Crystal & Symmetry & Theory & Width of hyperbolic range [eV] & Mean interband ε2 from 800 to 2500 nm \\
\hline
Pd$_{3}$GeAs & Pmc2$_{1}$ & r2SCAN meta-GGA & 0.00 & 43 \\
SrAg$_{2}$Al$_{2}$ & P4/nmm & r2SCAN meta-GGA & 0.00 & 32 \\